compound, case, method, remark, result
the Σ97 (978)[11-2] symmetric tilt grain boundary in bcc Mo, -, r2SCAN + Landauer transport, this method missed its lab check; may not be converged, RA 0.781 fΩ m²; electron reflection coefficient R (mean) 48.6 %; areal Landauer conductance 0.6214 ×10¹⁵ S/m²
the gas-phase dissociative electron attachment e⁻ + TeH(SiMe3) → Te(SiMe3)⁻ + H, -, PBE0-D3(BJ)//ωB97X-D3(BJ), not checked against measurements, thermochemical threshold E_th(0 K) 0.56 eV
otherwise H-covered Si(110), "reaction Si2H5* + H* → SiH2* + SiH4(g) (elimination from an adsorbed fragment; the group's SiH3 leaves with the other site's H, and its Si atom bonds to that site) at two bonded surface atoms (Ge-Si2H5 and Ge-H), 1.25 nm² cell", rev-vdW-DF2//r2SCAN+rVV10, not checked against measurements, "reaction energy ΔE with the products at infinite separation 1.50 eV; reaction energy (to the adsorbed products, before desorption) 1.31 eV; volatile by-product desorption energy 0.19 eV"
one adsorbed rhodium atom on the (110) surface of Rh, -, transition-state theory on r2SCAN+rVV10 with PBEsol's prefactor, this method missed its lab check on barriers; functionals disagree on its spin; the slab's magnetism may be an artefact, site-to-site jump frequency per path along the easiest direction at 25 °C 140 s⁻¹; site-to-site jump frequency per path along the easiest direction at 100 °C 14000 s⁻¹; site-to-site jump frequency per path along the easiest direction at 250 °C 2.8e+06 s⁻¹; site-to-site jump frequency per path along the easiest direction at 400 °C 5.2e+07 s⁻¹
CH2NH2 adsorbed on Si-terminated hexagonal MoSi2(10-11), -, r2SCAN+rVV10//rev-vdW-DF2, the same calculation in rev-vdW-DF2 missed its lab check; the surface itself rearranges, "energy of formation from CH₄(g), NH₃(g) and H₂(g) 0.21 eV"
decomposition of chemisorbed or physisorbed CH₃CH₂CH₂ to surface-bound CH₃CHCH₂ and H on Al/Ni-terminated NiAl(110), -, rev-vdW-DF2, this method missed its lab check, transition-state energy relative to the adsorbed reactant 0.67 eV
amorphous InGaZnO₄ (a-InGaZnO₄), "Ga atom (bonded to 4 O; 2.56 Å from the defect) at interstitial H (charge -1; as a hydroxyl; nearest metals Zn at 2.5 Å, Ga at 2.6 Å, Ga at 2.6 Å, Zn at 2.7 Å and In at 3.0 Å)", HSE06 on r2SCAN geometries, "such values missed their lab check; a learned potential made the glass; it may ionize in a larger cell; metals trap two of the electrons, and in HSE06 such forms are almost never as stable as charge +1; includes a lasting rearrangement of the glass", ⁷¹Ga quadrupole coupling C_Q (eQV_zz/h) 8.3 MHz
gas-phase ion-pair formation e⁻ + TiCl3(OtBu) → TiCl2(OtBu)⁺ + Cl⁻ + e⁻, -, ωB97M-V//ωB97X-D3(BJ), not checked against measurements, thermochemical threshold E_th(0 K) 8.30 eV